DFT results

Calculations on NbAgS2 (space group P63/mmc) with r2SCAN+rVV10 yield a ΔEf of -0.96 eV per atom.
With r²SCAN, we obtain for Mo7TaHf4 (space group R-3m) a calculated Eg of 0.00 eV.
Calculations on CaFe2O4-type La2BaO4 with PBE0 yield a calculated direct gap Eg^dir of 5.40 eV, a bandgap calculated with spin–orbit coupling (SOC) of 5.27 eV, a volumetric mass density of 6.36 g/cm^3 and an energy relative to competing phases of 1 meV atom⁻¹.
Calculations on ordered In0.5Ga0.5S (space group P63mc) with HSE06 yield a Nv*K* (electrons, HSE06) of 0.9, a HSE06 conduction-band effective mass in the light-mass direction of 0.20 m0, a HSE06 electron effective mass along the heaviest direction of 0.24 m0, a smallest HSE06 direct gap between the first and second conduction bands near the band edge of 0.51 eV, an assured electron complexity factor (HSE06) of 0.9 and an assured conduction-band density of states effective mass at the HSE06 level of 0.20 m0.
With r2SCAN+rVV10, we obtain for HgCs2SiTe4 (space group C2/c) a calculated direct gap Eg^dir of 1.30 eV.
With r²SCAN, we obtain for Be8Al2SiO14BF (space group R3m) a magnetic moment of 0.00 μ_B/atom.
Calculations on Mg2CaSb2 (space group P-3m1) with r²SCAN yield a magnetic moment of 0.00 μ_B/atom.
Calculations on Mn2Li4As3 (space group Imm2) with r²SCAN yield a volumetric mass density of 3.68 g/cm^3, an energy relative to competing phases of 43 meV atom⁻¹, an E_coh of 3.05 eV per atom and a total density of states (TDOS) at EF of 0.23 per eV per atom.
With r²SCAN, we obtain for ordered Sc0.25Al0.75N (space group P3m1) a volumetric mass density of 3.46 g/cm^3, an energy relative to competing phases of 128 meV atom⁻¹ and an E_coh of 5.88 eV per atom.
Calculations on PtNi2 (space group Immm) with phonons alone in PBEsol, with the spins held in order, at 300 K yield a ρph(300 K) of 3.55 μΩ cm and an electron mean free path due to electron-phonon scattering at 300 K of 38.7 nm.
With r²SCAN, we obtain for MoRbBr4 (space group P21/c) a ΔEf of -1.21 eV per atom.
Calculations on Fe8Rb2CsTe8 (space group Immm) with r²SCAN yield a modulus of rigidity (G) of 12 GPa and a Young's modulus E of 31 GPa.